| Formula | Space group | Case | Functional | Remark | Binding energy of one added H atom [eV] | Volume that one added H atom takes up [Å³] |
|---|---|---|---|---|---|---|
| TaVAl2B8 | Pmma | interstitial H | r²SCAN | in a cell of 24 atoms | -1.98 | 2.9 |